{"compound": "Hf5Fe4Ir", "space_group": "P4/mmm", "method": "DFT-r2SCAN", "remark": "metallic, and in good metals electrons carry most of the heat", "bulk over shear modulus": 2.14, "longitudinal sound speed [km/s]": 4.47, "transverse sound speed [km/s]": 2.40, "mean sound speed [km/s]": 2.68, "Debye temperature [K]": 317, "minimum lattice thermal conductivity [W/(m K)]": 0.82}
{"compound": "Cu4SiP10", "space_group": "R3m", "method": "DFT-r2SCAN", "remark": "metallic, and in good metals electrons carry most of the heat", "bulk over shear modulus": 1.35, "longitudinal sound speed [km/s]": 6.59, "transverse sound speed [km/s]": 4.03, "mean sound speed [km/s]": 4.44, "Debye temperature [K]": 518, "minimum lattice thermal conductivity [W/(m K)]": 1.2}
{"compound": "InGaTe", "space_group": "P3m1", "method": "r2SCAN+rVV10", "remark": "metallic, and in good metals electrons carry most of the heat", "bulk over shear modulus": 1.68, "longitudinal sound speed [km/s]": 3.15, "transverse sound speed [km/s]": 1.81, "mean sound speed [km/s]": 2.01, "Debye temperature [K]": 200, "minimum lattice thermal conductivity [W/(m K)]": 0.42}
{"compound": "Sr2AgAu", "space_group": "Amm2", "method": "DFT-r2SCAN", "remark": "metallic, and in good metals electrons carry most of the heat", "bulk over shear modulus": 2.15, "longitudinal sound speed [km/s]": 3.00, "transverse sound speed [km/s]": 1.61, "mean sound speed [km/s]": 1.79, "Debye temperature [K]": 171, "minimum lattice thermal conductivity [W/(m K)]": 0.35}
{"compound": "Sc2MnCo5B2", "space_group": "P4/mbm", "method": "DFT-r2SCAN", "remark": "metallic, and in good metals electrons carry most of the heat", "bulk over shear modulus": 1.49, "longitudinal sound speed [km/s]": 6.93, "transverse sound speed [km/s]": 4.13, "mean sound speed [km/s]": 4.57, "Debye temperature [K]": 607, "minimum lattice thermal conductivity [W/(m K)]": 1.7}
{"compound": "HfFePd6", "space_group": "P4/mmm", "method": "DFT-r2SCAN", "remark": "metallic, and in good metals electrons carry most of the heat", "bulk over shear modulus": 2.40, "longitudinal sound speed [km/s]": 4.95, "transverse sound speed [km/s]": 2.56, "mean sound speed [km/s]": 2.87, "Debye temperature [K]": 345, "minimum lattice thermal conductivity [W/(m K)]": 0.92}
{"compound": "RhSb3S8", "space_group": "R-3m", "method": "r2SCAN+rVV10", "remark": "metallic, and in good metals electrons carry most of the heat", "bulk over shear modulus": 1.70, "longitudinal sound speed [km/s]": 3.91, "transverse sound speed [km/s]": 2.25, "mean sound speed [km/s]": 2.50, "Debye temperature [K]": 265, "minimum lattice thermal conductivity [W/(m K)]": 0.60}
{"compound": "Ti3Rh4Al8", "space_group": "Fm-3m", "method": "DFT-r2SCAN", "remark": "metallic, and in good metals electrons carry most of the heat", "bulk over shear modulus": 1.62, "longitudinal sound speed [km/s]": 7.09, "transverse sound speed [km/s]": 4.13, "mean sound speed [km/s]": 4.58, "Debye temperature [K]": 556, "minimum lattice thermal conductivity [W/(m K)]": 1.4}
{"compound": "Cs3SiF7", "space_group": "P4/mbm", "method": "DFT-r2SCAN", "bulk over shear modulus": 2.36, "longitudinal sound speed [km/s]": 3.12, "transverse sound speed [km/s]": 1.63, "mean sound speed [km/s]": 1.82, "Debye temperature [K]": 203, "minimum lattice thermal conductivity [W/(m K)]": 0.50}
{"compound": "YNi3Pt2", "space_group": "P6/mmm", "method": "DFT-r2SCAN", "remark": "metallic, and in good metals electrons carry most of the heat", "bulk over shear modulus": 2.30, "longitudinal sound speed [km/s]": 4.84, "transverse sound speed [km/s]": 2.54, "mean sound speed [km/s]": 2.84, "Debye temperature [K]": 341, "minimum lattice thermal conductivity [W/(m K)]": 0.89}
{"compound": "ScCoRhSn", "space_group": "F-43m", "method": "DFT-r2SCAN", "remark": "metallic, and in good metals electrons carry most of the heat", "bulk over shear modulus": 2.00, "longitudinal sound speed [km/s]": 5.38, "transverse sound speed [km/s]": 2.95, "mean sound speed [km/s]": 3.29, "Debye temperature [K]": 389, "minimum lattice thermal conductivity [W/(m K)]": 0.99}
{"compound": "SrLa2Cu6", "space_group": "P6/mmm", "method": "DFT-r2SCAN", "remark": "metallic, and in good metals electrons carry most of the heat", "bulk over shear modulus": 3.92, "longitudinal sound speed [km/s]": 3.62, "transverse sound speed [km/s]": 1.58, "mean sound speed [km/s]": 1.78, "Debye temperature [K]": 192, "minimum lattice thermal conductivity [W/(m K)]": 0.49}
{"compound": "Y3Ag3TiSe8", "space_group": "R-3m", "method": "r2SCAN+rVV10", "bulk over shear modulus": 3.18, "longitudinal sound speed [km/s]": 3.82, "transverse sound speed [km/s]": 1.80, "mean sound speed [km/s]": 2.02, "Debye temperature [K]": 207, "minimum lattice thermal conductivity [W/(m K)]": 0.49}
{"compound": "Ba3Hf2MoO9", "space_group": "C2/m", "method": "r2SCAN+U", "bulk over shear modulus": 1.71, "longitudinal sound speed [km/s]": 6.24, "transverse sound speed [km/s]": 3.57, "mean sound speed [km/s]": 3.97, "Debye temperature [K]": 487, "minimum lattice thermal conductivity [W/(m K)]": 1.3}
{"compound": "Na6HgCl8", "space_group": "Fm-3m", "method": "DFT-r2SCAN", "bulk over shear modulus": 1.70, "longitudinal sound speed [km/s]": 3.73, "transverse sound speed [km/s]": 2.14, "mean sound speed [km/s]": 2.38, "Debye temperature [K]": 247, "minimum lattice thermal conductivity [W/(m K)]": 0.54}
{"compound": "Mg7Cu", "space_group": "P-6m2", "method": "DFT-r2SCAN", "remark": "metallic, and in good metals electrons carry most of the heat", "bulk over shear modulus": 1.69, "longitudinal sound speed [km/s]": 5.86, "transverse sound speed [km/s]": 3.37, "mean sound speed [km/s]": 3.74, "Debye temperature [K]": 407, "minimum lattice thermal conductivity [W/(m K)]": 0.94}
{"compound": "Sc3Pd2In3", "space_group": "P-62m", "method": "DFT-r2SCAN", "remark": "metallic, and in good metals electrons carry most of the heat", "bulk over shear modulus": 2.19, "longitudinal sound speed [km/s]": 4.59, "transverse sound speed [km/s]": 2.45, "mean sound speed [km/s]": 2.73, "Debye temperature [K]": 298, "minimum lattice thermal conductivity [W/(m K)]": 0.71}
{"compound": "K2Li2PaSe4", "space_group": "C2/m", "method": "r2SCAN+rVV10", "bulk over shear modulus": 1.79, "longitudinal sound speed [km/s]": 3.53, "transverse sound speed [km/s]": 2.00, "mean sound speed [km/s]": 2.22, "Debye temperature [K]": 223, "minimum lattice thermal conductivity [W/(m K)]": 0.48}
{"compound": "MoSi2-type Au2Al", "space_group": "I4/mmm", "method": "DFT-r2SCAN", "remark": "metallic, and in good metals electrons carry most of the heat", "bulk over shear modulus": 4.97, "longitudinal sound speed [km/s]": 3.66, "transverse sound speed [km/s]": 1.46, "mean sound speed [km/s]": 1.65, "Debye temperature [K]": 193, "minimum lattice thermal conductivity [W/(m K)]": 0.57}
{"compound": "HfZr12Zn3", "space_group": "P4/mmm", "method": "DFT-r2SCAN", "remark": "metallic, and in good metals electrons carry most of the heat", "bulk over shear modulus": 2.09, "longitudinal sound speed [km/s]": 4.66, "transverse sound speed [km/s]": 2.52, "mean sound speed [km/s]": 2.81, "Debye temperature [K]": 302, "minimum lattice thermal conductivity [W/(m K)]": 0.70}
{"compound": "Y3Pt3In2Sn", "space_group": "Amm2", "method": "DFT-r2SCAN", "remark": "metallic, and in good metals electrons carry most of the heat", "bulk over shear modulus": 2.36, "longitudinal sound speed [km/s]": 4.17, "transverse sound speed [km/s]": 2.17, "mean sound speed [km/s]": 2.43, "Debye temperature [K]": 260, "minimum lattice thermal conductivity [W/(m K)]": 0.61}
{"compound": "BaSn2", "space_group": "P-3m1", "method": "DFT-r2SCAN", "remark": "metallic, and in good metals electrons carry most of the heat", "bulk over shear modulus": 1.67, "longitudinal sound speed [km/s]": 3.39, "transverse sound speed [km/s]": 1.96, "mean sound speed [km/s]": 2.17, "Debye temperature [K]": 196, "minimum lattice thermal conductivity [W/(m K)]": 0.37}
{"compound": "HfP2Se6", "space_group": "R3", "method": "r2SCAN+rVV10", "bulk over shear modulus": 1.39, "longitudinal sound speed [km/s]": 2.74, "transverse sound speed [km/s]": 1.66, "mean sound speed [km/s]": 1.83, "Debye temperature [K]": 182, "minimum lattice thermal conductivity [W/(m K)]": 0.38}
{"compound": "La3Ga3Al8", "space_group": "Immm", "method": "DFT-r2SCAN", "remark": "metallic, and in good metals electrons carry most of the heat", "bulk over shear modulus": 1.48, "longitudinal sound speed [km/s]": 5.27, "transverse sound speed [km/s]": 3.14, "mean sound speed [km/s]": 3.47, "Debye temperature [K]": 375, "minimum lattice thermal conductivity [W/(m K)]": 0.84}
{"compound": "Ba2GeO4", "space_group": "Pna2_1", "method": "DFT-r2SCAN", "bulk over shear modulus": 2.14, "longitudinal sound speed [km/s]": 4.34, "transverse sound speed [km/s]": 2.33, "mean sound speed [km/s]": 2.60, "Debye temperature [K]": 301, "minimum lattice thermal conductivity [W/(m K)]": 0.76}
{"compound": "Na2GeSe3", "space_group": "P21/c", "method": "r2SCAN+rVV10", "bulk over shear modulus": 1.94, "longitudinal sound speed [km/s]": 2.96, "transverse sound speed [km/s]": 1.64, "mean sound speed [km/s]": 1.83, "Debye temperature [K]": 184, "minimum lattice thermal conductivity [W/(m K)]": 0.40}
{"compound": "Ba4SnTe5", "space_group": "I4", "method": "r2SCAN+rVV10", "bulk over shear modulus": 1.84, "longitudinal sound speed [km/s]": 3.23, "transverse sound speed [km/s]": 1.81, "mean sound speed [km/s]": 2.02, "Debye temperature [K]": 174, "minimum lattice thermal conductivity [W/(m K)]": 0.32}
{"compound": "BaMg3Ga", "space_group": "P2_1/m", "method": "DFT-r2SCAN", "remark": "metallic, and in good metals electrons carry most of the heat", "bulk over shear modulus": 1.51, "longitudinal sound speed [km/s]": 3.98, "transverse sound speed [km/s]": 2.36, "mean sound speed [km/s]": 2.62, "Debye temperature [K]": 257, "minimum lattice thermal conductivity [W/(m K)]": 0.53}
{"compound": "Zr5NbRh4", "space_group": "P4/mmm", "method": "DFT-r2SCAN", "remark": "metallic, and in good metals electrons carry most of the heat", "bulk over shear modulus": 4.75, "longitudinal sound speed [km/s]": 4.86, "transverse sound speed [km/s]": 1.97, "mean sound speed [km/s]": 2.23, "Debye temperature [K]": 252, "minimum lattice thermal conductivity [W/(m K)]": 0.71}
{"compound": "BaAg3Si2", "space_group": "C2/m", "method": "DFT-r2SCAN", "remark": "metallic, and in good metals electrons carry most of the heat", "bulk over shear modulus": 2.39, "longitudinal sound speed [km/s]": 3.97, "transverse sound speed [km/s]": 2.06, "mean sound speed [km/s]": 2.30, "Debye temperature [K]": 247, "minimum lattice thermal conductivity [W/(m K)]": 0.58}
{"compound": "CaMg4Zn", "space_group": "Pmma", "method": "DFT-r2SCAN", "remark": "metallic, and in good metals electrons carry most of the heat", "bulk over shear modulus": 1.89, "longitudinal sound speed [km/s]": 5.21, "transverse sound speed [km/s]": 2.90, "mean sound speed [km/s]": 3.23, "Debye temperature [K]": 333, "minimum lattice thermal conductivity [W/(m K)]": 0.74}
{"compound": "Rh2Ge3", "space_group": "C2/m", "method": "DFT-r2SCAN", "remark": "metallic, and in good metals electrons carry most of the heat", "bulk over shear modulus": 2.25, "longitudinal sound speed [km/s]": 5.07, "transverse sound speed [km/s]": 2.68, "mean sound speed [km/s]": 3.00, "Debye temperature [K]": 353, "minimum lattice thermal conductivity [W/(m K)]": 0.91}